DFT results

* cubic BAs, point defect Cᵢ, +1 charge state with 1 unpaired e⁻, excluding scattering by free carriers: HSE06 (partly with r²SCAN force constants) + T-matrix and Boltzmann transport (remark: the same calculation in r2SCAN missed its lab check on dopants that give free carriers; leaves out scattering by the defect's spin or reorientation; from a small supercell, whose images affect the defect strongly) lattice thermal conductivity at 300 K (1e17 defects/cm³) 1590 W/(m K), lattice thermal conductivity at 300 K (1e18 defects/cm³) 1360 W/(m K), lattice thermal conductivity at 300 K (1e19 defects/cm³) 626 W/(m K), lattice thermal conductivity at 300 K (1e20 defects/cm³) 164 W/(m K), lattice thermal conductivity at 300 K (1e21 defects/cm³) 52.1 W/(m K)
* 4H-SiC (No. 186), point defect Cu_Si, 4H, Si(h) site, neutral charge state, 3 unpaired electrons, defect concentration 1×10²⁰ cm⁻³: HSE06 (partly with r²SCAN force constants) + T-matrix and Boltzmann transport (remark: the same calculation in r2SCAN missed its lab check; leaves out scattering by the defect's spin or reorientation; from a small supercell, whose images affect the defect strongly) lattice thermal conductivity at 300 K (perpendicular to c) 212 W/(m K), lattice thermal conductivity at 300 K (along c) 185 W/(m K)
* GaN, point defect Li_Ga, q = -2, w/o free-carrier scattering, directional avg.: PBEsol (partly with r²SCAN force constants) + T-matrix and Boltzmann transport (remark: the same calculation in r2SCAN missed its lab check on dopants that give free carriers; the defect's scattering is probably a little low) lattice thermal conductivity at 300 K (1e17 defects/cm³) 224 W/(m K), lattice thermal conductivity at 300 K (1e18 defects/cm³) 222 W/(m K), lattice thermal conductivity at 300 K (1e19 defects/cm³) 200 W/(m K), lattice thermal conductivity at 300 K (1e20 defects/cm³) 125 W/(m K), lattice thermal conductivity at 300 K (1e21 defects/cm³) 46.5 W/(m K)
* wurtzite AlN (P63mc), Mo on Al's site, charge +3, no free-carrier scattering, 1e20 defects/cm³, averaged over directions: PBEsol (partly with r²SCAN force constants) + T-matrix and Boltzmann transport (remark: the same calculation in r2SCAN missed its lab check on dopants that give free carriers; from a small supercell, whose images affect the defect strongly) lattice thermal conductivity at 300 K (with only the defect's mass change) 144 W/(m K)
* ZnO, point defect C_O, defect conc. 1E20/cm³, zero charge, 2 unpaired e⁻, directional avg.: r²SCAN + T-matrix and Boltzmann transport (remark: this method missed its lab check; leaves out scattering by the defect's spin or reorientation; the change in the bonds probably reaches beyond the atoms calculated) lattice thermal conductivity at 300 K (free paths limited by boundaries to 20 nm) 10.0 W/(m K), lattice thermal conductivity at 300 K (free paths limited by boundaries to 100 nm) 18.4 W/(m K), lattice thermal conductivity at 300 K (free paths limited by boundaries to 1000 nm) 27.6 W/(m K)
* MgO, point defect Cd_Mg, neutral defects at 1e20 cm⁻³: r²SCAN + T-matrix and Boltzmann transport (remark: this method missed its lab check) lattice thermal conductivity at 300 K (free paths limited by boundaries to 20 nm) 17.0 W/(m K), lattice thermal conductivity at 300 K (free paths limited by boundaries to 100 nm) 25.9 W/(m K), lattice thermal conductivity at 300 K (free paths limited by boundaries to 1000 nm) 33.5 W/(m K)
* AlSb (F-43m), Sn on Sb's site, charge -1, no free-carrier scattering, 1e20 defects/cm³: HSE06 (partly with r²SCAN force constants) + T-matrix and Boltzmann transport (remark: the same calculation in r2SCAN missed its lab check on dopants that give free carriers; the defect's scattering is probably a little low; the change in the bonds probably reaches beyond the atoms calculated) lattice thermal conductivity at 300 K (with only the defect's force-constant change) 55.1 W/(m K)
* rutile GeO₂ (No. 136), point defect F_O, q = +1, defect density 1×10²⁰ cm⁻³, without phonon-carrier scattering, orientational average: r²SCAN + T-matrix and Boltzmann transport (remark: this method missed its lab check on dopants that give free carriers) lattice thermal conductivity at 300 K (with only the defect's mass change) 53.4 W/(m K)
* rutile SnO2 (P42/mnm), Zn on Sn's site, charge -2, no free-carrier scattering, 1e20 defects/cm³, averaged over directions: r²SCAN + T-matrix and Boltzmann transport (remark: this method missed its lab check on dopants that give free carriers; the defect's scattering is probably a little low; the change in the bonds probably reaches beyond the atoms calculated) lattice thermal conductivity at 300 K (free paths limited by boundaries to 20 nm) 10.7 W/(m K), lattice thermal conductivity at 300 K (free paths limited by boundaries to 100 nm) 19.8 W/(m K), lattice thermal conductivity at 300 K (free paths limited by boundaries to 1000 nm) 30.9 W/(m K)
* GaInZnO₄ (No. 160), point defect Be_In, 1×10²⁰ cm⁻³ of off-center beryllium in the -1 charge state, ordered host model, no scattering by free electrons or holes: PBEsol (partly with r²SCAN force constants) + T-matrix and Boltzmann transport (remark: the same calculation in r2SCAN missed its lab check on dopants that give free carriers; the defect's scattering is probably a little low; the real, disordered material conducts heat much less well) lattice thermal conductivity at 300 K (perpendicular to c) 20.3 W/(m K), lattice thermal conductivity at 300 K (along c) 16.4 W/(m K)
* GaSb, point defect P_Ga, neutral defects at 1e20 cm⁻³: r²SCAN + T-matrix and Boltzmann transport (remark: this method missed its lab check; rough, as its electronic state depends on the k-points) lattice thermal conductivity at 300 K (with only the defect's mass change) 33.5 W/(m K), lattice thermal conductivity at 300 K (with only the defect's force-constant change) 12.0 W/(m K)
* α-Ga₂O₃, point defect As_Ga, +2 charge state, 1 × 10²⁰ defects per cm³, excluding phonon scattering by free carriers: HSE06 (partly with r²SCAN force constants) + T-matrix and Boltzmann transport (remark: the same calculation in r2SCAN missed its lab check on dopants that give free carriers; the defect's scattering is probably a little low) lattice thermal conductivity at 300 K (perpendicular to c) 13.4 W/(m K), lattice thermal conductivity at 300 K (along c) 14.7 W/(m K)